First-principles data

Formula	Functional	Remark	Thermochemical threshold at 0 K [eV]
gas-phase dissociative ionization e⁻ + InEtCl → InCl + C2H5⁺ + 2 e⁻	CCSD(T)//ωB97X-D3(BJ)	not checked against measurements	8.50
the gas-phase dissociative ionization e⁻ + AlHCl → AlCl + H⁺ + 2 e⁻	B2GP-PLYP-D3(BJ)//ωB97X-D3(BJ)	not checked against measurements	15.05
electron-induced loss of a singly charged iodine cation from gas-phase ReI3 leaving neutral ReI2 and 2 free electrons	ωB97M-V//ωB97X-D3(BJ)	not checked against measurements; includes a large, rough spin-orbit shift	12.33
gas-phase dissociative ionization e⁻ + InCl(NMe3) → In(NMe3)⁺ + Cl + 2 e⁻	CCSD(T)//ωB97X-D3(BJ)	not checked against measurements	9.30